Simulation summary

hexagonal tantalum monocarbide (TaC) [P6₃mc], nitrogen-on-carbon substitution (site 1 of 2), 1 in 16 / PET-OMat-S (machine-learned potential) / energy of substitution -1.59 eV
ZrNbC2 [R-3m], Mn substituting for Nb, 1 in 7 / LAK (remark: doubtful: it includes the strain energy of another functional's geometry) / energy of substitution 3.84 eV
cubic Nb₆BiSb [Pm3̄], tin-on-antimony substitution, 1 in 4 / PET-MAD-S 1.6 (machine-learned potential) / energy of substitution 0.49 eV
stannite Cu₂HgSiTe₄, gallium-on-silicon substitution, 1 in 4 / BLYP (remark: doubtful: it includes the strain energy of another functional's geometry) / energy of substitution -0.78 eV
Li2CdZnP2 [R3m], Al substituting for Zn, under +2% of biaxial strain in the (0001) plane ({111} on the underlying cubic axes), 1 in 4 / PET-OMAD-S (machine-learned potential) / energy of substitution 0.03 eV
trigonal Cu₂InGaO₄ [P3̄m1], mercury-on-gallium substitution, 1 in 4 / PBE+D3(BJ) (remark: doubtful: it includes the strain energy of another functional's geometry) / energy of substitution 4.21 eV
trigonal TaMoS₂Se₂ [P3m1], nitrogen-on-sulfur substitution (next to 3 Ta), 1 in 8 / PBE+D3(BJ) / energy of substitution 1.13 eV
SiGe [P-3m1], As substituting for Ge (next to 4 Si), 1 in 16 / LDA / energy of substitution 0.46 eV
MgYAg [P31m], Ga substituting for Ag (9-fold site), 1 in 9 / PBEsol / energy of substitution -0.73 eV
monoclinic Si₈C₇Ge [Pm], indium-on-silicon substitution (site 1 of 8), 1 in 16 / PBE / energy of substitution 1.01 eV
trigonal CaCd₂P₂ [P3̄m1], arsenic-on-phosphorus substitution, 1 in 12 / MACE-MPA-0 (machine-learned potential) / energy of substitution 0.00 eV
trigonal In₃As₂Sb [P3m1], tin-on-antimony substitution, 1 in 4 / r2SCAN+rVV10 (remark: doubtful: it includes the strain energy of another functional's geometry) / energy of substitution 0.77 eV
Pt2SSe3 [P3m1], Sb substituting for Se (site 1 of 3), 1 in 12 / LDA (remark: doubtful: it includes the strain energy of another functional's geometry) / energy of substitution 0.27 eV
monoclinic CaY₂Te₂Se₂ [P2/m], bismuth-on-selenium substitution, 1 in 8 / r2SCAN (remark: doubtful: it includes the strain energy of another functional's geometry) / energy of substitution 3.51 eV
Th3Al2 [P4/mbm], Sr substituting for Th (14-fold site), 1 in 18 / r2SCAN+SOC (remark: doubtful: it includes the strain energy of another functional's geometry) / energy of substitution 0.78 eV
monoclinic PdNiSi₂ [P2₁/m], gold-on-palladium substitution, 1 in 8 / PET-OMAD-S (machine-learned potential) / energy of substitution 1.29 eV